First-principles data

When a Ti_Al-H_i pair in wurtzite AlN (charge -1, spin 1/2, about Cs symmetry, nucleus: H with 1 Ti at 1.73 Å and 2 Al at 1.79 Å, part of the defect, 1.73 Å from the atom with the most spin) is calculated with PBEsol on HSE06 geometries, the ¹H Fermi contact coupling is -19.7 MHz, the ¹H anisotropic hyperfine constant b (A∥ = a + 2b) is 10.9 MHz and the net spin within the atom's Voronoi cell is 0.046 electrons.